DFT results

## La2Hf2O5Se2 [I4/mmm]
PBEsol results
lowest optical phonon frequency at Γ (imaginary shown as negative): 44.63 1/cm